{"compound": "amorphous HfO2 with 6.7×10¹⁴ OH/cm²", "system": "reaction [C2H5O]* + Hf(NEtMe)4 → NEtMe* + [C2H5O]Hf(NEtMe)3 (Hf(NEtMe)4 = tetrakis(ethylmethylamido)hafnium) at a full inhibitor layer of ethanol (bound by EtOH + OH* → C2H5O* + H2O; 5.9 per nm²), less one molecule per cell,, 1.19 nm² surface unit cell, gas-phase pressure of 10 Pa", "method": "transition-state theory on r2SCAN+rVV10", "remark": "not checked against measurements; crowded by its periodic images; from a constrained structure, not a true saddle; one patch of a glass that a learned potential made; the separated products may be too high; with estimated vibrations", "log10(net TOF / s⁻¹) at 150 °C, without competing reactions": -18.2, "log10(net TOF / s⁻¹) at 250 °C, without competing reactions": -15.6, "log10(net TOF / s⁻¹) at 350 °C, without competing reactions": -13.8}